Calculated properties

Task: estimate the DFT (r2SCAN) result for Al$_{2}$VLa [Cmcm, no. 63].
Answer: net magnetic moment μ 0.00 μ_B/atom